Simulation summary

crystal  case  theory  remark  result
two-dimensional SiS monolayer with the SnS-type lattice  polar input structure, geometry optimized  PBEsol  not checked against measurements; another form is lower than the polar one  lattice constant along the armchair axis 4.555 Å; lattice constant along the zigzag axis 3.313 Å; thickness between its outer atomic planes 2.45 Å; polar displacement of the metals along the armchair axis 0.716 Å
SnS-type monolayer of Sn$_{2}$SSe (Sn and S above, Sn and Se below)  polar input structure, geometry optimized  LDA  not checked against measurements  lattice constant along the armchair axis 4.177 Å; lattice constant along the zigzag axis 4.098 Å; thickness between its outer atomic planes 2.76 Å; polar displacement of the metals along the armchair axis 0.181 Å; in-plane 2D polarization 172 pC/m; electrostatic potential step (vacuum above minus below) 0.031 V